DFT results

crystal & space group & system & theory & remark & result \\
\hline
2H-niobium diselenide & P6$_3$/mmc, no. 194 & Cr substituting for Nb ($\mathrm{Cr_{Nb}}$), 1 in 8 & rVV10 & - & largest local magnetic moment (spin contribution) 2.170 μB \\
BaO$_6$RhTa (11-20) & P312, no. 149 & 10.5 Å film & r2SCAN & - & largest local magnetic moment (spin contribution) 0.575 μB \\
CrCsTe$_2$ & R-3m, no. 166 & - & PBEsol+SOC & - & largest local magnetic moment (spin contribution) 3.157 μB; maximum on-site orbital magnetic moment (absolute value) 0.034 μB \\
NiSb15Te12 & Cm & - & r2SCAN & doubtful & largest local magnetic moment (spin contribution) 0.156 μB \\
NiPSe3 & C2/m & - & vdW-DF-cx & not the ground state; doubtful: the moment doesn't fit the electron count, so bands are partly filled on this k-mesh & largest local magnetic moment (spin contribution) 1.035 μB \\
AgCl$_6$Li$_2$Mn & P1, no. 1 & - & r2SCAN & - & largest local magnetic moment (spin contribution) 3.881 μB \\
I$_6$Mg$_2$V & P-31m, no. 162 & 2D sheet, 1 layer & PBEsol+SOC & - & largest local magnetic moment (spin contribution) 2.594 μB; maximum on-site orbital magnetic moment (absolute value) 0.031 μB \\
BiCsNa$_2$ & R-3m, no. 166 & neutral Bi vacancy ($\mathrm{V_{Bi}}$), 32-atom cell & r2SCAN+rVV10 & - & largest local magnetic moment (spin contribution) 0.021 μB \\
alpha-gadolinium sesquisulfide (001) & - & 22.6 Å film & PBEsol & - & largest local magnetic moment (spin contribution) 6.931 μB \\
Li$_2$Na$_2$NpO$_5$ & Cm, no. 8 & - & HSE06 & - & largest local magnetic moment (spin contribution) 1.227 μB \\
CuF$_4$Na$_2$ (010) & P2$_1$/c, no. 14 & 4.6 Å film & PBEsol & - & largest local magnetic moment (spin contribution) 0.685 μB \\
F$_6$MnNi (11-20) & R-3, no. 148 & 4.9 Å film & r2SCAN+rVV10 & - & largest local magnetic moment (spin contribution) 3.185 μB \\